Simulation summary

The Mg-F pair (Mg_{Ti}–F_{O}) in anatase O2Ti (charge 0, spin 1/2, about C2v symmetry, nucleus: Ti with 6 O at 1.84 to 2.07 Å, 2.07 Å from the atom with the most spin, mean of 2 alike) was studied in r2SCAN on HSE06 geometries (remark: this charge is never the stable one), where its ⁴⁷Ti quadrupolar coupling constant equals 15.9 MHz and its Voronoi spin population of the atom equals -0.025 electrons.